three-step CpRh(η4-C4H6)/O2/H2 thermal ALD process for Rh on Rh(211), doses: 10 Pa for 2 s then 100 Pa for 10 s then 100 Pa for 10 s, with 5 s purges by a mean-field microkinetic model on optB88-vdW//rev-vdW-DF2 (worse than guessing on published processes) (remark: this model missed its lab check; every site acts as a step edge in the model; the precursor already loosens a ligand as it lands; the model has no sink for the precursor's carbon, so any that stays limits growth; saturation is unsure, as dense layers rebuild the surface) => lowest deposition temperature within the ALD window, scanned from 50 to 400 °C 175 °C
thermally activated (plasma-free) ALD of RhAl on RhAl(110) exposing both Al and Rh, exposures in the order Rh(CH2CHCH2)(CO)2, Al(CH3)2Cl, H2, doses: 10 Pa for 2 s then 100 Pa for 10 s then 100 Pa for 10 s, with 5 s purges by a mean-field microkinetic model on r²SCAN+rVV10//rev-vdW-DF2 (worse than guessing on published processes) (remark: this model missed its lab check; the window may not be saturated; the model has no sink for the precursor's carbon, so any that stays limits growth; near this end, the cycles swing, perhaps falsely, and their mean is taken) => lowest deposition temperature within the ALD window, scanned from 50 to 400 °C 125 °C
thermal ALD of Ir on Ir(211) from Ir(CH2CHCHCH2)Cp, then O2, then H2, doses: 10 Pa for 2 s then 100 Pa for 10 s then 100 Pa for 10 s, with 5 s purges by a mean-field microkinetic model on r²SCAN+rVV10//rev-vdW-DF2 (worse than guessing on published processes) (remark: this model missed its lab check; every site acts as a step edge in the model; the precursor already loosens a ligand as it lands; the model has no sink for the precursor's carbon, so any that stays limits growth) => lowest deposition temperature within the ALD window, scanned from 50 to 400 °C 275 °C
Mo growth on Mo(110) by thermal ALD with alternating pulses of Mo(acac)3 and HCOOH, doses: 10 Pa for 2 s then 100 Pa for 10 s, with 5 s purges, acac: acetylacetonate by a mean-field microkinetic model on optB88-vdW//rev-vdW-DF2 (worse than guessing on published processes) (remark: this model missed its lab check; the precursor already loosens a ligand as it lands; the model has no sink for the precursor's carbon, so any that stays limits growth; saturation is unsure, as dense layers rebuild the surface) => lowest deposition temperature within the ALD window, scanned from 50 to 400 °C 400 °C
atomic layer deposition (thermal) of nickel on Ni(111) from the diazabutadiene complex Ni(iPr-dad)2 and then O3, doses: 10 Pa for 2 s then 100 Pa for 10 s, with 5 s purges, iPr-dad: 1,4-diisopropyl-1,4-diazabutadiene by a mean-field microkinetic model on rev-vdW-DF2 (worse than guessing on published processes) (remark: this model missed its lab check; the growth of metal is probably false, as such processes give oxides; may miss an oxide, with no Hubbard U; the model has no sink for the precursor's carbon, so any that stays limits growth; saturation is unsure, as dense layers rebuild the surface; rests on which adsorbates are assumed to crowd each other; the precursor may go on decomposing, so the real window may end far lower; the film may be impure) => lowest deposition temperature within the ALD window, scanned from 50 to 400 °C 250 °C
thermal atomic layer deposition of Co on Co(0001) using cyclopentadienylcobalt dicarbonyl followed by N2O, doses: 10 Pa for 2 s then 100 Pa for 10 s, with 5 s purges by a mean-field microkinetic model on optB88-vdW//rev-vdW-DF2 (worse than guessing on published processes) (remark: this model missed its lab check; the model has no sink for the precursor's carbon, so any that stays limits growth; the window has gaps; near this end, the cycles swing, perhaps falsely, and their mean is taken) => lowest deposition temperature within the ALD window, scanned from 50 to 400 °C 275 °C
TiSi2 thermal ALD using TiI4 as the first precursor and Si2H6 as the second, on the Si/Ti-terminated C54-TiSi2(131) substrate (a < b < c), doses: 10 Pa for 2 s then 100 Pa for 10 s, with 5 s purges by a mean-field microkinetic model on r²SCAN+rVV10//rev-vdW-DF2 (worse than guessing on published processes) (remark: this model missed its lab check; some by-products' volatility is assumed; saturation is unsure, as dense layers rebuild the surface) => lowest deposition temperature within the ALD window, scanned from 50 to 400 °C 375 °C, T_max of the ALD window (temperature scan from 50 to 400 °C) 400 °C